Calculated properties

At the r²SCAN level, Ni2FeCr (#139) shows a density of 8.19 g/cm³, an energy above competing phases of 90 meV/atom, a cohesive energy of 4.37 eV/atom and a states at Fermi level of 0.41 per eV per atom.